DFT results

When a C atom (bonded to 3 H and Si; one of 5 alike) of intact adsorbed SiMe3(NHSiMe3) on bare monoclinic-phase HfO2 (001) substrate (surface coverage 0.95 nm⁻²) is calculated with PBEsol ΔSCF on r2SCAN+rVV10 geometries (remark: not checked against measurements; the surface is metastable, as it has a lower form; at best metastable, as a reacted form is lower; a bond of the surface opens), the core-level C 1s binding-energy shift (relative to C bonded to 3 H and Si in gaseous SiMe3(NHSiMe3)) is -0.02 eV.

We ran r²SCAN on a vacancy of Te next to a vacancy of Te in zinc-blende CdTe (F-43m) (charge +2, atom: Cd with 1 Cd at 2.76 Å and 2 Te at 3.01 Å, part of the defect) and found that its Bader charge of Cd (ground state) is 0.25 e and its change in the Bader charge of Cd (from the perfect crystal) is -0.35 e.

We ran r2SCAN ΔSCF on r2SCAN+rVV10 geometries on an Al atom (in C4H10AlO; bonded to O and C, and to 2 O of the surface) of the adsorbed product of the step AlMe2(OiPr) → AlMe(OiPr)* + Me* on bare wurtzite ZnO(10-10) surface (surface coverage 0.75 nm⁻²) (remark: its lab check passed, but had no case like this; its calibration, in a metal, may not carry over; the product may have lower forms) and found that its core-level Al 2p3/2 binding energy (from the vacuum level of the adsorbate-free surface, calibrated to one measured line) is 78.92 eV.

When the P adatom on Pd(100) (1.6 P/nm², most stable site) is calculated with rev-vdW-DF2, the vibrational frequency of P in the fixed host (lowest of three modes) is 186 cm⁻¹, the vibrational frequency of P in the fixed host (middle of three modes) is 382 cm⁻¹ and the vibrational frequency of P in the fixed host (highest of three modes) is 382 cm⁻¹.

We ran rev-vdW-DF2 on SiHCl3 adsorbed on Si-terminated ZrSi2(021) (axes c < a < b) (remark: this method missed its lab check on binding energies) and found that its harmonic free energy of adsorption at 10 Pa (200 °C) is 0.80 eV, its harmonic free energy of adsorption at 10 Pa (300 °C) is 1.03 eV and its harmonic free energy of adsorption at 10 Pa (400 °C) is 1.26 eV.

When the reaction Si2H6(g) → SiH3* + SiH3* (dissociative adsorption; SiH3 goes to the In atom and SiH3 to the As atom) at a threefold atom at the trench's edge and the dimer atom that it bears (bare In and bare As) on clean (001) surface of InAs in the β2(2×4) structure (2.96 nm² simulation cell) is calculated with transition-state theory on r2SCAN+rVV10 (remark: this method missed its lab check on barriers), the log10 of the rate of crossing the barrier in s⁻¹ (from the gas at 1 Torr, per free site, 400 °C) is -5.7, the log10 of the rate of crossing the barrier in s⁻¹ (from the gas at 1 Torr, per free site, 550 °C) is -4.4, the log10 of the rate of crossing the barrier in s⁻¹ (from the gas at 1 Torr, per free site, 700 °C) is -3.4, the log10 of the rate constant of crossing the barrier in s⁻¹ (from the adsorbed state, 400 °C) is 1.0, the log10 of the rate constant of crossing the barrier in s⁻¹ (from the adsorbed state, 550 °C) is 3.0 and the log10 of the rate constant of crossing the barrier in s⁻¹ (from the adsorbed state, 700 °C) is 4.4.

When an O atom (neighbours Ga at 1.86 Å (which has 4 O), Ga at 1.86 Å (4 O), Ga at 2.08 Å (5 O), Zn at 2.38 Å (4 O); 3.11 Å from the defect) at an O vacancy holding one H (charge -1; as H on metal; the missing O was bonded to 1 In, 1 Ga and 1 Zn; nearest metals Zn at 2.2 Å, Ga at 2.2 Å, In at 2.5 Å, Ga at 2.8 Å and Zn at 3.1 Å) in amorphous indium gallium zinc oxide with an atomic ratio of In:Ga:Zn = 1:4:1 is calculated with LAK ΔSCF on r2SCAN geometries (remark: not checked against measurements; a learned potential made the glass; it may ionize in a larger cell; metals trap two of the electrons, and in HSE06 such forms are almost never as stable as charge +1; without the cell's charged background, about 0.2 eV higher per unit of positive charge), the core-level O 1s binding-energy shift (relative to its element's mean in the defect-free film) is 0.47 eV.

When the decomposition of surface-bound CH3CH(CH3)OH to surface-bound CH3CH(CH3)O and H on Ru(0001) with 2.9 coadsorbed PF3 per nm² (periodic surface cell of 1.02 square nanometres) is calculated with harmonic transition-state theory on r2SCAN+rVV10//rev-vdW-DF2 (remark: the same calculation in rev-vdW-DF2 missed its lab check on clean surfaces' barriers; may be too fast, as any rise to the separated fragments isn't counted), the log10 of the forward rate constant in s⁻¹ (200 °C) is 6.1, the log10 of the forward rate constant in s⁻¹ (300 °C) is 7.3 and the log10 of the forward rate constant in s⁻¹ (400 °C) is 8.1.

We ran HISS on the Li_Al defect in 2H-AlN (total magnetic moment 1 μB for q = -1 and 0 μB for q = -2) (remark: this method missed its lab check) and found that its transition level above valence band (-1/-2) is 2.27 eV and its transition level below conduction band (-1/-2) is 4.35 eV.

When O on C's site near the interface of nitrided SiO2 on the polar faces of 4H-SiC (3.3 Å into the 4H-SiC from interface 1, the Si face, (0001), of 4H-SiC against nitrided SiO2) is calculated with TASK (remark: one site in one model; shallow levels aren't counted), the stable charge with the Fermi level at the VBM of 4H-SiC is 2 e and the stable charge with the Fermi level at the CBM of 4H-SiC is 0.00 e.

We ran LAK on r2SCAN geometries on a Ga atom (bonded to 4 O; 3.06 Å from the defect) at interstitial H (charge +1; as a hydroxyl; nearest metals Ga at 2.4 Å, Ga at 2.5 Å, Ga at 2.9 Å, Ga at 3.1 Å and Zn at 3.3 Å) in amorphous Ga-Zn oxide (Ga:Zn = 5:1) (remark: such values missed their lab check; a learned potential made the glass) and found that its quadrupole coupling C_Q of ⁷¹Ga is 9.1 MHz.

When Zn(ads) on Mo(110) predosed with Zn to 14.3 atoms per nm² (periodic surface cell of 1.75 square nanometres) is calculated with r2SCAN+rVV10//rev-vdW-DF2 (remark: the same calculation in rev-vdW-DF2 missed its lab check on clean surfaces; the clean surface's cell may differ in width), the change in adsorption energy from the clean surface (positive if weaker) is 0.84 eV.

We ran optB88-vdW//rev-vdW-DF2 on the reaction Cu(P(CH3)3)(Cp)* → Cu(cyclo[CCHCHCHCH])(P(CH3)3)* + H* on Al-terminated θ-CuAl2(001) precovered with 2.7 CH3CH(CH2)CH3 per nm² (periodic surface cell of 1.83 square nanometres) (remark: the same calculation in rev-vdW-DF2 missed its lab check on clean surfaces' barriers; the surface itself rearranges; a bond is so stretched that an adsorbate may be little more than its pieces; the layer rearranges into a higher form than its reference, and a lower one may exist; the barrier may be far too high, as the path may not begin at the reactant's lowest pose; the search may have missed a lower arrangement of the layer) and found that its activation barrier from the adsorbed reactant is 0.91 eV.

When vacancy-mediated Ca diffusion in AlRh (Pm-3m, No. 221) (substituting for Rh, as a complex with a vacant Rh site) is calculated with RPBE on r2SCAN geometries (remark: not checked against measurements; may not be converged with the cell's size), the solute-vacancy binding energy (positive if they attract) is 0.25 eV.

We ran rev-vdW-DF2 on NH2* on Ir(111) with C5H5 preadsorbed at 1.2 nm⁻² (periodic surface cell of 1.61 square nanometres) and found that its shortest bond from adsorbate N to surface Ir is 2.10 Å and its N-H bond length within the adsorbate is 1.02 Å.

When an O atom (bonded to 4 Zn; 2.80 Å from the defect) at interstitial H (charge -1; as H on metal; nearest metals Zn at 1.7 Å, Zn at 1.8 Å, Zn at 2.4 Å, Zn at 3.0 Å and Zn at 3.3 Å) in amorphous In-Zn-O with In:Zn = 1:3 is calculated with HSE06 on r2SCAN geometries (remark: such values missed their lab check; a learned potential made the glass; it may ionize in a larger cell; usually not the lowest form at this charge), the quadrupole coupling C_Q of ¹⁷O is -2.90 MHz.

When the band of the scissor of CH2 bonded to C and two Rh (mixed with the antisymmetric deformation of CH3 bonded to C; one mode per cell) at the reacting site before the step Et* + H* → C2H6 (earlier: C2H6 dissociates at a bond to H) on uncovered (111) face of rhodium (slab model with a cell area of 1.0 nm²) is calculated with GGA-PBEsol (remark: such values missed their lab check in r2SCAN+rVV10), the harmonic wavenumber is 1425 cm-1.

When the reaction Si(HCOO)2* + HCOOH(g) → Si(HCOO)3* + H* (on O) at a top Si atom (originally bonded to 4 O) on amorphous SiO2 with 1.4 free OH per nm² (in-plane supercell area: 1.45 nm2) is calculated with HSE06-D3(BJ)//r2SCAN+rVV10 (remark: not checked against measurements; a state is an ion pair, not a neutral adsorbed molecule; a state may be metastable; another Si also takes a fifth neighbour, which the equation doesn't show; one patch of a glass that a learned potential made; the site is in a strained three-membered ring; the surface is metastable, as it has a lower form), the reaction energy of the ligand's uptake is -0.33 eV.

We ran RPBE//r2SCAN+rVV10 on the reaction Zr(HCOO)2* + 2 F* → Zr vacancy + ZrF2(HCOO)2(g) at a top Zr atom (originally bonded to 6 F; already out on the surface, 6.4 Å from its lattice site) on fluorinated (-111)-oriented slab of monoclinic ZrO2 with 18.0 × 10¹⁴ fluorine atoms per cm² (reconstructed surface, 1.33 nm² cell) (remark: not checked against measurements; includes a rearrangement of the surface; the surface has many rebuilt forms, and lower ones may exist; the surface is metastable, as it has a lower form) and found that its desorption energy of the etch product is 0.22 eV.

When the aqueous cleavage of the Si-N bond of Si(NH2)2-NH in the ring Si(NH2)2NH(SiH2NH) (a cluster model of silicon nitride) by water (helped by H3PO4) (3 further explicit waters, etchant at 1 mol/L, associative path) is calculated with PBE0-D3(BJ)/SMD//B3LYP-D4 (remark: this method missed its lab check), the Gibbs energy of the reactant complex relative to the separated reactants (25 °C) is -14.0 kJ/mol, the Gibbs energy of the first transition state relative to the separated reactants (Si-O forms, 25 °C) is 1.3 kJ/mol, the Gibbs energy of the first intermediate relative to the separated reactants (adduct, 25 °C) is -10.0 kJ/mol, the Gibbs energy of the second intermediate relative to the separated reactants (adduct, 25 °C) is -42.3 kJ/mol, the Gibbs energy of the third transition state relative to the separated reactants (H transfer, 25 °C) is -41.4 kJ/mol and the Gibbs energy of the third intermediate relative to the separated reactants (adduct, 25 °C) is -62.8 kJ/mol.

When a Cl atom (in Cl4Si2; bonded to Si; one of 2 alike) of reacted Si2Cl6 (split into Cl4Si2 (on La and O) and 2 × Cl (on La)) on bare h-La2O3(0001) (surface coverage 0.83 nm⁻²) is calculated with r2SCAN ΔSCF on r2SCAN+rVV10 geometries (remark: not checked against measurements; other products may be lower), the initial-state part of the Cl 2p3/2 shift (relative to Cl bonded to Si in gaseous Si2Cl6) is -1.32 eV.

We ran rev-vdW-DF2 on Cl–H bond scission in HCl* to give Cl* and H* on Si-terminated tetragonal WSi2(112) in the presence of 12.1 preadsorbed F per nm² (periodic surface cell of 1.24 square nanometres) (remark: not checked against measurements; the surface itself rearranges; the layer rearranges into a higher form than its reference, and a lower one may exist; the layer has a lower arrangement that the search missed; the search may have missed a lower arrangement of the layer; may include a further rebuilding of the surface) and found that its reaction energy (each species adsorbed separately) is -0.93 eV.

When a Ge dangling bond backed by two Si and one Ge near the interface of SiO2 on relaxed Si0.25Ge0.75(001) (1.4 Å into the Si0.25Ge0.75 from interface 1, total charge +1, reaction: Ge-H → bare Ge + H in a nearby bond) is calculated with HSE (remark: one path at one site in one model; this method missed its lab check), the reverse barrier is 0.55 eV.

We ran HSE06-D3(BJ)//r2SCAN+rVV10 on the reaction O-H* + Ti(NMe2)4 → O-Ti(NMe2)3* + HNMe2 (first ligand exchange) on bixbyite Y2O3(111) with a bridging hydroxyl coverage of 3.1 OH/nm² (1.94 nm² simulation cell) (remark: not checked against measurements; other bonds change too) and found that its adsorption energy before reaction (negative if bound) is -2.49 eV.

We ran r2SCAN+rVV10 on the reaction Ag* + Cl* + pyridine(g) → Ag vacancy + AgCl(py)(g) (py = pyridine) at a top Ag atom (originally bonded to 4 Cl) on (100) AgCl (in-plane supercell area: 1.81 nm2) (remark: not checked against measurements; the whole slab distorted, so it may not be the real surface) and found that its overall reaction energy per atom removed is 1.50 eV.

We ran r²SCAN on Ba on Ta's site in Aurivillius-phase SrBi2Ta2O9 (Cmc21) and found that its distance from the Ba atom to its nearest neighbour, O (charge +1) is 2.47 Å, its displacement of the Ba atom from the lattice site (charge +1) is 1.18 Å, its distance from the Ba atom to its nearest neighbour, O (charge -1) is 2.42 Å, its displacement of the Ba atom from the lattice site (charge -1) is 1.07 Å, its distance from the Ba atom to its nearest neighbour, O (charge -3) is 2.40 Å and its displacement of the Ba atom from the lattice site (charge -3) is 0.60 Å.

When SiH3SiH2_ad → SiH3_ad + SiH2_ad on Cl-precovered Mo3Si(110) (Si-term., 4.4 Cl_ad/nm²) (periodic surface cell of 1.35 square nanometres) is calculated with RPBE//rev-vdW-DF2 (remark: not checked against measurements; the layer rearranges into a higher form than its reference, and a lower one may exist; an adsorbate has partly split; an adsorbed state may be short-lived), the reaction energy (each species adsorbed separately) is -0.44 eV.

We ran HSE06 + one-dimensional multiphonon theory on a Va_Si-P_Si pair in 4H-SiC (P6_3mc, No. 186) (at the h site of Si and the k site of Si, spin moment 1 μB in charge state -2 and 0 μB in charge state -3) (remark: the carrier changes its orbital on the way; such values missed their lab check badly, and real capture can be far faster) and found that its direct multiphonon capture cross-section at 300 K (electron capture at charge -2) is 1.8e-20 cm², its direct multiphonon capture cross-section at 150 K (electron capture at charge -2) is 1.7e-21 cm², its direct multiphonon capture cross-section at 450 K (electron capture at charge -2) is 5e-20 cm², its direct multiphonon capture coefficient at 300 K (electron capture at charge -2) is 3.5e-13 cm³/s and its activation energy of the capture cross-section near 300 K (electron capture at charge -2) is 0.07 eV.

When the gas-phase dissociative electron attachment e⁻ + Pt(OH)(Me-amd) → Pt(Me-amd)⁻ (rearranged) + OH (Me-amd: N,N'-dimethylacetamidinato) is calculated with B2GP-PLYP-D3(BJ)//ωB97X-D3(BJ) (remark: not checked against measurements), the thermochemical threshold energy at 0 K is 2.25 eV.

When the removal of one surface atom as GaH2(g) on clean GaAs(110) surface after uptake of 11.8 H atoms/nm² (in-plane supercell area: 1.35 nm2) is calculated with r2SCAN+rVV10 (remark: not checked against measurements; a rebuilt layer, which a real surface needn't reach; an upper bound), the removal energy (at the easiest site found, with any ligands taken from the surface) is 3.75 eV.

We ran HISS on the Ni_Al defect in rhombohedral perovskite AlLaO3 (total magnetic moment 1 μB for q = 0 and 2 μB for q = -1) and found that its mass-weighted displacement ΔQ between the charge states (0/-1) is 2.21 amu^½ Å and its largest displacement of an atom between the charge states (0/-1) is 0.14 Å.

We ran r2SCAN with semicore states on an O atom (bonded to 4 In at 2.13 to 2.24 Å) in amorphous In-Ga-O with In:Ga = 2:1 (non-defective cell, melt-quench realization 7) (remark: such values missed their lab check; a learned potential made the glass) and found that its quadrupole coupling C_Q of ¹⁷O is -1.07 MHz.